ZnGe<sub>3</sub>O<sub>4</sub> in Pmm2 by r2SCAN => theoretical band gap E<sub>g</sub> 0.71 eV
W2SnS3Se3 in Cm, +0.8% biaxial strain in the (001) plane by rVV10 => ΔE vs. the undeformed cell 0.807 meV/atom, average of the two in-plane principal stresses (tension taken as positive) 0.711 GPa
Pt<sub>3</sub>Rh in Pm-3m by PBEsol => cell volume per atom 14.6 Å^3/atom
NbMo2 in Cmme by HSE06 => theoretical band gap E<sub>g</sub> 0.00 eV
half-Heusler TiIrAs in F-43m, +1% biaxial strain in the (001) plane by TASK => theoretical band gap E<sub>g</sub> 1.24 eV
CuAgAl<sub>2</sub>Se<sub>2</sub>Te<sub>2</sub> in P1 by HISS => theoretical band gap E<sub>g</sub> 2.63 eV
LiCdInSe<sub>3</sub> in Cm, under biaxial strain of +2.4% in the (001) plane, other dimensions fixed by HSE06 => theoretical band gap E<sub>g</sub> 1.94 eV
BNbO<sub>4</sub> in F-43m by HSE06 => mass per unit volume 2.571 g cm⁻³, mean NN distance 1.518 Å, a 7.567 Å, average distance from the B site to its 4 nearest neighbors 1.457 Å [measured: BNbO4 (zircon type, I41/amd): density = 5.27 g/cm³ (X-ray density)]
Pb3ZnS3Te in Pm by r2SCAN => cell volume per atom 32.3 Å^3/atom
Ag<sub>2</sub>RbPS<sub>4</sub> in I-42m by DD-RSH-CAM => theoretical band gap E<sub>g</sub> 2.92 eV
TaMoVCrC<sub>2</sub> in P4mm, uniaxial [110] strain of +2% by HSE06 => DOS within ~0.2 eV of E<sub>F</sub> 0.423 states/eV per atom, ΔE vs. the undeformed cell 8.127 meV/atom, tension-positive uniaxial stress 10.97 GPa
Li<sub>2</sub>MgZnSb<sub>2</sub> in P-4m2 by LC-ωPBE => cell volume per atom 21.9 Å^3/atom